Calculated properties

Calculations on Ge1 Pd1 Pt1 in No. 157 with GGA-PBEsol yield an electronic DOS in a window of about ±0.4 eV centered on the Fermi energy of 0.227 states/eV per atom. Calculations on Ca6 O8 V1 in No. 225 with r²SCAN (remark: doubtful: the average over energy may be far from the value at the Fermi level itself, and can even change the other way) yield an electronic DOS in a window of about ±0.4 eV centered on the Fermi energy of 0.270 states/eV per atom. Calculations on a neutral Zr vacancy (site 2 of 2) in Zr4InC2Se in P-6m2 (32-atom cell) with GGA-PBEsol yield an electronic DOS in a window of about ±0.4 eV centered on the Fermi energy of 0.380 states/eV per atom. Calculations on Cu substituting for Pd (site 2 of 3) in La2Pd4AuSb3 in C222 (1 in 12) with GGA-PBEsol yield an electronic DOS in a window of about ±0.4 eV centered on the Fermi energy of 0.447 states/eV per atom. With r2SCAN+SOC, we obtain for Hf substituting for Nb in Nb2GaC MAX phase in P63/mmc (1 in 16) an electronic DOS in a window of about ±0.4 eV centered on the Fermi energy of 0.383 states/eV per atom. With vdW-DF-cx, we obtain for Au1 Co1 In1 in No. 74 an electronic DOS in a window of about ±0.4 eV centered on the Fermi energy of 0.926 states/eV per atom, a spin polarisation in the vicinity of the Fermi level of -56.95 % and a largest local magnetic moment (spin contribution) of 0.961 Bohr magnetons. Calculations on a neutral Al-on-Pd antisite in PdCuZnAl in P4mm (32-atom cell) with HISS yield an electronic DOS in a window of about ±0.4 eV centered on the Fermi energy of 0.215 states/eV per atom. With r2SCAN+SOC, we obtain for a barium dopant on a lanthanum site in Ga3 Ir4 La2 Sc1 in No. 21 (1 of 6 replaced) an electronic DOS in a window of about ±0.4 eV centered on the Fermi energy of 0.514 states/eV per atom.